First-principles data

| Formula | Space group | System | Functional | Result | experiment |
|---|---|---|---|---|---|
| InCuNi2 | Fm-3m | (331) surface, NM calculation | r2SCAN meta-GGA | surface energy 1.63 J m-2 | - |
| Zr30PO12N30 | P1 | NM calculation | r2SCAN meta-GGA | enthalpy of formation -2.18 eV atom⁻¹ | - |
| ordered Mg0.5Zn0.5Te0.5Se0.5 | R3m | - | G0W0 with spin-orbit coupling | calculated electronic band gap 2.83 eV | - |
| PtSr3P4 | Immm | - | GGA-PBEsol | density 5.12 g cm⁻³; decomposition energy (negative if stable) 42 meV atom⁻¹; density of states at the Fermi level 0.23 per eV per atom | - |
| lanthanum trialuminide | Pm-3m | - | r2SCAN meta-GGA | density 4.17 g cm⁻³; decomposition energy (negative if stable) 187 meV atom⁻¹; E_coh 3.97 eV atom⁻¹; density of states at the Fermi level 0.37 per eV per atom | LaAl3 (P63/mmc): density 4.12 g/cm³ (X-ray density) |
| Cu3Ni2La3 | Cmcm | H(i) | r2SCAN meta-GGA | Eb of one added H atom 0.61 eV; volume occupied by a single inserted H atom 0.4 Å^3; ΔM_tot of the cell on adding one H atom 0.00 μ_B | - |
| Ir2LaB2 | Fddd | - | r2SCAN+rVV10 | elongation of the Wulff polyhedron 1.12; equilibrium morphology flatness 1.126; Wulff area ratio A_{hkl}/A_total for the dominant form 49 %; weighted surface energy of the Wulff shape 1.85 J m-2; formation energy E_f of 5 nm NPs -0.603 eV atom⁻¹; Wulff crystal sphericity 0.94 | - |
| K2NbF6 | P-3m1 | (01-11) surface | HSE06, as a correction to r2SCAN+rVV10 | HSE06 depth of the valence band maximum below the vacuum level 5.04 eV; electron affinity χ of the lowest-energy surface calculated with HSE06 2.62 eV | - |